With LDA, we obtain for C10H4Br2N4S4 (P21/c, #14) (at 1 GPa) a computed smallest direct gap of 1.227 eV.
With r²SCAN+rVV10, we obtain for SrBi2O4 (C2/m, #12) (at 3 GPa) a computed band gap of 2.84 eV.
Calculations on Sr4PBiS (I4mm, #107) (at 1 GPa) with GLLB-SC yield an electron effective mass of 0.17 electron masses.
With r²SCAN+SOC, we obtain for TiCoCuZn (F-43m) a magnetic moment of 0.38 μB per atom.